DFT results

compound  case  method  remark  result
3C-SiC (space group F-43m) with 1.56% of the Si atoms replaced by Bi (7.6×10²⁰ cm⁻³)  periodic neutral impurities, r2SCAN lattice of the undoped host, spin-orbit coupling neglected  TASK on r2SCAN geometries  not checked against measurements  ε_F − ε_c 0.441 eV
the aqueous cleavage of the Si-Ge bond of Si(GeH3)F2-GeH3 (a cluster model of SiGe) by F⁻  3 further explicit waters, etchant at 1 mol/L, associative path  r2SCAN-D4/SMD//B3LYP-D4  this method missed its lab check; the change with temperature is unreliable; ωB97M-V's barriers for Ge and SiGe are far above those from measured etch rates  log10(k_Eyring/s⁻¹) per bond at 80 °C with 1 mol/L etchant 5.8
the gas-phase dissociation BCl2(OtBu) → BCl(OtBu) + Cl  -  r2SCAN-D4//ωB97X-D3(BJ)  not checked against measurements  energy required to break the bond at T = 0 K 4.92 eV
diamond-cubic germanium  substitutional molybdenum impurity, neutral charge state, spin magnetic moment 2 μ_B  DFT (PBEsol)  from a small supercell, whose images affect the defect strongly  Mo–Ge distance to the 4 nearest Ge neighbors 2.47 Å